Crystal, Symmetry, Theory, Result
SnGe2Se2Te, P-3m1, DFT-PBE, volume per atom 26 Å^3/atom
ScInAlN3, Imm2, DFT-r2SCAN, a-axis length 3.107 angstrom; lattice constant b 4.493 angstrom; c lattice constant 9.350 angstrom; mass density 5.822 g/cm3; mean distance to the closest neighbouring atom 2.130 angstrom